* Fe₂Co₄InGa (space group No. 123): PET-OMat-S (machine-learned potential) ΔE_mix vs. Fm-3m FeCo₂Ga and Fm-3m FeCo₂In 7.234 meV per atom